crystal, case, method, remark, result
fluorinated β-phase Ga₂O₃(010) with 11.6 F per square nanometre, "ligand transfer F* + SiH2Cl2 → Cl* + SiH2FCl, which hands Cl to a top Ga atom (originally bonded to 3 F and 2 O), 1.37 nm² cell", HSE06-D3(BJ)//r2SCAN+rVV10, "not checked against measurements; the surface is metastable, as it has a lower form", "most strongly bound state energy found, relative to the isolated reactants -1.69 eV"
alpha-AlF₃(112̄0), "ligand transfer F* + AlCl(CH3)2 → CH3* + AlFCl(CH3), which hands CH3 to a top Al atom (originally bonded to 5 F), 1.39 nm² cell", ωB97M-V//r2SCAN+rVV10, not checked against measurements, "most strongly bound state energy found, relative to the isolated reactants -3.12 eV; energy change from the most tightly bound state found to the separated products 2.95 eV"